First-principles data

When Sr3P4 (space group Fdd2, No. 43) is calculated with phonons at Γ and the response to a field (r2SCAN), the static permittivity, as AMSET was given it is 14.6 and the polar phonon's effective energy is 26 meV.
We ran phonons at Γ and the response to a field (r2SCAN) on LiBiPd2O4 (space group P4/nmm, No. 129) and found that its static permittivity, as AMSET was given it is 14.7 and its polar phonon's effective energy is 30 meV.
We ran phonons at Γ and the response to a field (r2SCAN) on Ba4PdO6 (space group R-3c, No. 167) and found that its static permittivity, as AMSET was given it is 18.3 and its polar phonon's effective energy is 41 meV.
When In4Sb2S9 (space group P-3c1, No. 165) is calculated with phonons at Γ and the response to a field (r2SCAN), the static permittivity, as AMSET was given it is 38.1 and the polar phonon's effective energy is 30 meV.
When ordered Mg0.25Zn0.75O (space group Cm, No. 8) is calculated with phonons at Γ and the response to a field (r2SCAN), the static permittivity, as AMSET was given it is 8.0 and the polar phonon's effective energy is 73 meV.
When HgBeSe2 (space group I-42d, No. 122) is calculated with phonons at Γ and the response to a field (r2SCAN), the static permittivity, as AMSET was given it is 15.5 and the polar phonon's effective energy is 16 meV.
We ran phonons at Γ and the response to a field (r2SCAN) on CuZn2GaS4 (space group I-42m, No. 121) and found that its static permittivity, as AMSET was given it is 9.0 and its polar phonon's effective energy is 40 meV.
When ordered CuIn0.5Al0.5Te2 (space group I-4, No. 82) is calculated with phonons at Γ and the response to a field (r2SCAN+rVV10), the static permittivity, as AMSET was given it is 11.7 and the polar phonon's effective energy is 23 meV.
When Ba3In2O6 (space group I4/mmm) is calculated with phonons at Γ and the response to a field (r2SCAN), the static permittivity, as AMSET was given it is 22.2 and the polar phonon's effective energy is 43 meV.
We ran phonons at Γ and the response to a field (r2SCAN) on CuAlGeSe4 (space group I-4, No. 82) and found that its static permittivity, as AMSET was given it is 10.4 and its polar phonon's effective energy is 32 meV.
We ran phonons at Γ and the response to a field (r2SCAN) on ScVO2(SeO3)2 (space group P2_1/c, No. 14) and found that its static permittivity, as AMSET was given it is 8.8 and its polar phonon's effective energy is 61 meV.
We ran phonons at Γ and the response to a field (r2SCAN+rVV10) on Sc4C3 (space group I-43d, No. 220) and found that its static permittivity, as AMSET was given it is 51.1 and its polar phonon's effective energy is 54 meV.
We ran phonons at Γ and the response to a field (r2SCAN+rVV10) on Mg2HgTe3 (space group Imm2, No. 44) (temperature: 600, bands: hse06, carriers: holes, doping: 19) and found that its static permittivity, as AMSET was given it is 10.6 and its polar phonon's effective energy is 16 meV.
We ran phonons at Γ and the response to a field (r2SCAN) on wurtzite-derived beryllium silicon nitride and found that its static permittivity, as AMSET was given it is 8.5 and its polar phonon's effective energy is 126 meV.
We ran phonons at Γ and the response to a field (r2SCAN+rVV10) on chalcopyrite zinc tin diphosphide and found that its static permittivity, as AMSET was given it is 12.7 and its polar phonon's effective energy is 42 meV.
When Li2HgSnTe4 (space group I-42m) is calculated with phonons at Γ and the response to a field (r2SCAN), the static permittivity, as AMSET was given it is 12.7 and the polar phonon's effective energy is 12 meV.
We ran phonons at Γ and the response to a field (r2SCAN) on chalcopyrite cadmium germanium diphosphide and found that its static permittivity, as AMSET was given it is 13.2 and its polar phonon's effective energy is 38 meV.
When ordered In0.5Al0.5Sb (space group I-42d, No. 122) is calculated with phonons at Γ and the response to a field (r2SCAN), the static permittivity, as AMSET was given it is 14.0 and the polar phonon's effective energy is 24 meV.
We ran phonons at Γ and the response to a field (r2SCAN+rVV10) on HfH2S (space group P-3m1, No. 164) (temperature: 600, bands: hse06, carriers: electrons, doping: 19) and found that its static permittivity, as AMSET was given it is 21.3 and its polar phonon's effective energy is 85 meV.
When ZnAlAsS (space group R3m, No. 160) is calculated with phonons at Γ and the response to a field (r2SCAN+rVV10), the static permittivity, as AMSET was given it is 9.7 and the polar phonon's effective energy is 40 meV.
We ran r²SCAN on Cu2SiTe3 (space group Cc, No. 9) (temperature: 600, carriers: electrons, doping: 19) and found that its static permittivity, as AMSET was given it is 15.9, its polar phonon's effective energy is 27 meV and its longitudinal modulus, as AMSET was given it is 96 GPa.
When KCaBiCl6 (space group P21) (temperature: 900, bands: hse06, carriers: electrons, doping: 19) is calculated with phonons at Γ and the response to a field (r2SCAN), the static permittivity, as AMSET was given it is 8.9 and the polar phonon's effective energy is 29 meV.
We ran phonons at Γ and the response to a field (r2SCAN) on Ag2ZnSiTe3S (space group Cm, No. 8) and found that its static permittivity, as AMSET was given it is 11.4 and its polar phonon's effective energy is 23 meV.
We ran phonons at Γ and the response to a field (r2SCAN) on SrCaSi (space group Pnma, No. 62) and found that its static permittivity, as AMSET was given it is 24.6 and its polar phonon's effective energy is 28 meV.
We ran phonons at Γ and the response to a field (r2SCAN+rVV10) on Ca2AsBr (space group R-3m, No. 166) and found that its static permittivity, as AMSET was given it is 11.9 and its polar phonon's effective energy is 25 meV.
When ordered Mg0.5Cd0.5Se (space group P-4m2, No. 115) is calculated with phonons at Γ and the response to a field (r2SCAN), the static permittivity, as AMSET was given it is 8.1 and the polar phonon's effective energy is 29 meV.
When InSbS3 (space group Pnma, No. 62) is calculated with phonons at Γ and the response to a field (r2SCAN+rVV10), the static permittivity, as AMSET was given it is 26.6 and the polar phonon's effective energy is 26 meV.
When AlSiS (space group R-3m, No. 166) (temperature: 900, bands: hse06, carriers: electrons, doping: 19) is calculated with phonons at Γ and the response to a field (r2SCAN+rVV10), the static permittivity, as AMSET was given it is 8.4 and the polar phonon's effective energy is 50 meV.
We ran phonons at Γ and the response to a field (r2SCAN+rVV10) on chalcopyrite lithium selenogallate and found that its static permittivity, as AMSET was given it is 8.0 and its polar phonon's effective energy is 35 meV.
When Ca6Sn2NF (space group Fm-3m, No. 225) (temperature: 600, bands: hse06, carriers: holes, doping: 19) is calculated with phonons at Γ and the response to a field (r2SCAN), the static permittivity, as AMSET was given it is 28.5 and the polar phonon's effective energy is 25 meV.
When RbKTe (space group P4/nmm, No. 129) is calculated with phonons at Γ and the response to a field (r2SCAN+rVV10), the static permittivity, as AMSET was given it is 7.7 and the polar phonon's effective energy is 12 meV.
We ran phonons at Γ and the response to a field (r2SCAN+rVV10) on Na5InS4 (space group P2_1/m, No. 11) and found that its static permittivity, as AMSET was given it is 8.7 and its polar phonon's effective energy is 30 meV.